Compound	Symmetry	System	Method	Remark	Result
TiPo	P63/mmc	(10-10) surface, 12.9 Å film	r2SCAN+SOC	-	DOS within ~0.2 eV of E$_{F}$ 0.883 states/eV per atom
NaC$_{2}$O$_{2}$	P2$_{1}$/c, monoclinic	N at the O position (4-fold site), 12.5% N-doped	LAK	doubtful	theoretical maximum bandgap in the neighbourhood of the Fermi energy 1.597 eV
(010)-oriented In$_{2}$ZnAg$_{2}$S$_{5}$ surface	Cm, monoclinic	7.9 Å thick	r2SCAN meta-GGA	-	surface formation energy 0.4 J m⁻²
GeSb$_{4}$S$_{7}$	P$\bar{3}$m1, trigonal	neutral Ge interstitial, periodic cell with 36 atoms	HSE06 hybrid DFT	-	theoretical maximum bandgap in the neighbourhood of the Fermi energy 0.516 eV; theoretical energy of the lowest unoccupied state relative to the highest occupied state 0.000 eV
MgNi2Sb	Fm-3m	(110) surface, 10.8 Å film	DFT-LDA	-	work function φ 4.2 eV
(100)-oriented CoPS surface	Pca2$_{1}$, orthorhombic	10.7 Å thick	HSE06 hybrid DFT	doubtful: it includes the strain energy of another functional's geometry	surface formation energy 1.4 J m⁻²
Sn$_{2}$PtIrMg$_{4}$	P$\bar{6}$m2, hexagonal	Mn at the Ir position, site fraction 1/4	PET-OMat-S (machine-learned potential)	-	energy of substitution 2.0 eV
Cu$_{2}$YLiP$_{2}$	-	(10$\bar{1}$0) slab, thickness t ≈ 14 Å	rMS-RPBEl	-	work function φ 4.4 eV
Al$_{4}$PdPt$_{3}$Ca$_{2}$	P$\bar{4}$m2, tetragonal	neutral vacant Pd site, periodic cell with 40 atoms	r2SCAN meta-GGA	-	average outward displacement of the defect's nearest neighbors -0.219 Å; maximum atomic displacement in the host lattice 0.235 Å
Pt3Se4	I41/amd	Sb substituting for Pt (6-fold site), 1 in 12	DFT-LDA	doubtful: it includes the strain energy of another functional's geometry	energy of substitution 1.1 eV
ordered W$_{0.5}$Mo$_{0.5}$O$_{3}$	Pm, monoclinic	2D form, number of layers: 2	r2SCAN meta-GGA	doubtful	E$_{vac}$ − E$_{CBM}$ 6.9 eV
WNb$_{2}$Si$_{6}$	C222, orthorhombic	-	DFT (PBEsol)	-	Debye temperature (elastic) 638.7 K
NiFeY$_{10}$Te$_{8}$	P4/m, tetragonal	-	MACE-MPA-0 (machine-learned potential)	-	enthalpy of formation -1.1 eV per atom
CrMoV2	Fm-3m, no. 225	(110) facet, 10.5 Å film	HSE06 hybrid DFT	-	DOS within ~0.2 eV of E$_{F}$ 0.772 states/eV per atom
Pt$_{6}$Cr$_{2}$B	Fm$\bar{3}$m, cubic	-	r2SCAN meta-GGA	-	max. atomic spin moment m$_{s}$ 3.633 Bohr magnetons; polycrystalline Poisson's ratio ν (Hill average) 0.388; longitudinal wave speed c$_{L}$ in a polycrystal 4.240 km s⁻¹; polycrystalline shear wave velocity 1.814 km s⁻¹; Debye temperature (elastic) 250.4 K
CdMn$_{3}$Ge$_{2}$	P6/mmm, hexagonal	-	PBEsol+SOC	-	magnetic moment 1.3 μB per atom